crystal & symmetry & case & functional & remark & result \\
\hline
GaZnBa & Pnma, #62 & - & PET-MAD-S 1.6 (machine-learned potential) & - & shear modulus (Hill average) 17.68 GPa; Young's modulus (Hill average) 44.86 GPa; Poisson's ratio (Hill average) 0.269; longitudinal speed of sound in a polycrystal 3.072 km/s; transverse speed of sound in a polycrystal 1.728 km/s; elastic Debye temperature 194.6 K \\
cubic barium disilicide & - & Cr on the Si site, substitution level 1/16 & DFT (LDA) & - & largest spin moment on one atom 3.442 μB \\
TlRuF6(11-20) surface & R-3m, #166 & 11.5 Å slab & DFT-HSE06 & doubtful: it includes the strain energy of another functional's geometry & surface energy 0.04 J/m2 \\
VNb5(110) surface & C2/m, #12 & 12.2 Å slab & r²SCAN+SOC & - & density of states within about 0.2 eV of the Fermi level 1.236 states/eV per atom \\
ordered Cs0.5Rb0.5LiSe & P4mm, #99 & neutral Se monovacancy (site 2 of 2), 48-atom simulation cell, with respect to the elemental phases & DFT-PBEsol & - & formation energy 4.41 eV \\
PtCu3 & Pm-3m & Fe substituting for Cu, 1 in 24 & DFT-r2SCAN & - & substitution energy -0.05 eV \\
MgZr2As2 & P4/mbm & (101) surface, 12.8 Å film & HSE03 & doubtful: it includes the strain energy of another functional's geometry & surface energy 1.60 J/m2 \\
Sn2Pt3 & Cmcm, #63 & - & DFT-r2SCAN & - & density of states within about 0.4 eV of the Fermi level 0.369 states/eV per atom \\
Al2AuTi & P4/mmm, #123 & Zr on the Ti site, with 25% zirconium & DFT-PBEsol & - & density of states within about 0.4 eV of the Fermi level 0.461 states/eV per atom \\
CaLaAgSi3 & Fmmm & Ge substituting for Si (site 1 of 2), 1 in 12 & DFT-r2SCAN & - & lattice constant a 8.351 Å; lattice constant b 8.781 Å; lattice constant c 14.52 Å; mean distance from the doped site to its 3 nearest neighbours 2.441 Å; change in volume per atom 0.489 % \\
Sn4MoS10 & C2/m, #12 & - & DFT-r2SCAN & - & net magnetic moment 0.13 μB/atom \\
GaFe2AgTe4 & I-42m, #121 & - & DFT-r2SCAN & - & lattice constant a 6.173 Å; lattice constant c 12.29 Å \\